{"formula": "MgPo2", "sg": "#205", "xc": "r2SCAN+rVV10", "avg. Bader charge (Mg) [e]": 1.59, "avg. Bader charge (Po) [e]": -0.79}
{"formula": "Gd3Ag3Ge2Si", "sg": "#189", "xc": "r²SCAN", "average atomic basin volume of gadolinium from Bader analysis [Å^3]": 18.1, "average atomic basin volume of silver from Bader analysis [Å^3]": 20.9, "average atomic basin volume of germanium from Bader analysis [Å^3]": 24.8, "average atomic basin volume of silicon from Bader analysis [Å^3]": 20.8}
{"formula": "Ba2NdCu3O6", "sg": "#123", "xc": "r2SCAN+U", "2p-projected electron count per O site in the occupied bands": 5.2, "oxygen 2p band centre (filled states only, valence band top at zero) [eV]": -2.58}
{"formula": "Li2PoO3", "sg": "#67", "xc": "r2SCAN+rVV10", "zz component of the Li electric-field-gradient tensor in its principal axis system [×10²¹ V/m²]": -0.035, "asymmetry parameter η of the Li EFG tensor": 0.11, "absolute value of the nuclear quadrupole coupling constant of lithium [MHz]": 0.034, "highest Li NQR frequency [MHz]": 0.017, "zz component of the Po electric-field-gradient tensor in its principal axis system [×10²¹ V/m²]": -80.1, "asymmetry parameter η of the Po EFG tensor": 0.76}